Ta2TiVC4 [Pmmm], +1.6% biaxial strain in (010), no Poisson relaxation by PBEsol => electronic density of states near the Fermi level (within about 0.2 eV) 0.387 states/eV per atom, elastic strain energy 12.52 meV atom⁻¹, average in-plane normal stress (+ tensile, − compressive) 12.12 GPa
YPdAl [P-62m], on the lattice of YCuAl by LDA => electronic density of states near the Fermi level (within about 0.2 eV) 0.692 states/eV per atom
ordered Sn0.5Ge0.5 [R-3m], biaxially strained by +3% in the (0001) plane by PBE => electronic density of states near the Fermi level (within about 0.2 eV) 0.189 states/eV per atom, mean magnitude of the group velocity on the Fermi surface 4.796 10⁵ m/s
Ti4Cr2CN [P-3m1] by PBE => electronic density of states near the Fermi level (within about 0.2 eV) 0.658 states/eV per atom, spin polarization P close to the Fermi level -4.88 %, max. atomic spin moment m_s 2.026 μB